{"formula": "KSnAs", "sg": "P63mc", "case": "neutral K vacancy, 24-atom cell, from the pure elements", "xc": "DFT (r2SCAN)", "formation enthalpy [eV]": 1.9}
{"formula": "ordered InP₀.₈As₀.₂", "sg": "R3m", "case": "Pb_{In} center (site 1 of 5), 20% Pb doping", "xc": "DFT (LDA)", "a [Å]": 4.201, "cell length c [Å]": 52.10, "average of the 4 shortest interatomic distances from the doping site [Å]": 2.688, "ΔV/V (per-atom volumes) [%]": 4.784}